1. BaTiIr6Si4 (space group P6/mmm): DFT (PBE) (remark: doubtful) near-Fermi-level density of states (DOS, window half-width ≈ 0.4 eV) 0.604 states/eV per atom